First-principles data

Q: What does r2SCAN+U give for Ag1 Ca2 Fe1 O6 (P2₁/c, no. 14)?
A: The D_calc is 4.92 g/cc and the decomposition energy (negative if stable) is 94 meV/atom.

Task: estimate the r2SCAN meta-GGA result for Ni2 Pu1 Si2 (I4/mmm, no. 139).
Answer: D_calc 9.25 g/cc, decomposition energy (negative if stable) -50 meV/atom, E_coh 5.12 eV per atom and electronic DOS g(E_F) 0.96 per eV per atom

Q: What does GGA-PBE give for B2 C4 Sc1 (Pmc2₁, no. 26)?
A: The D_calc is 2.92 g/cc, the decomposition energy (negative if stable) is 96 meV/atom, the E_coh is 7.13 eV per atom and the electronic DOS g(E_F) is 0.19 per eV per atom.

Task: estimate the GGA-PBE result for Cl2 Os8 Zr9 (P4̄m2, no. 115).
Answer: D_calc 10.93 g/cc, E_coh 7.32 eV per atom and electronic DOS g(E_F) 0.24 per eV per atom

Q: What does r2SCAN meta-GGA give for C1 F1 Na3 O3 (I2₁2₁2₁, no. 24)?
A: The D_calc is 2.52 g/cc and the E_coh is 4.63 eV per atom.

Q: What does r2SCAN+rVV10 give for In1 Rb1 Sc1 Se3 (C2/m, no. 12)?
A: The D_calc is 3.96 g/cc and the E_coh is 4.06 eV per atom.

Task: estimate the r2SCAN meta-GGA result for P2 Rb3 Sc1 (Ibam, no. 72).
Answer: D_calc 2.88 g/cc, decomposition energy (negative if stable) -42 meV/atom and E_coh 2.97 eV per atom

Q: What does GGA-PBE give for CsHgCl3 (P3221)?
A: The D_calc is 4.12 g/cc, the decomposition energy (negative if stable) is -5 meV/atom and the E_coh is 2.28 eV per atom.